Calculated properties

At the AM05 level, Mg3Y2Mn in P4/mmm shows a density of states within about 0.4 eV of the Fermi energy of 0.986 states/eV per atom, a spin polarization P close to the Fermi level of -12.23 % and a largest atomic spin magnetic moment of 3.605 μB.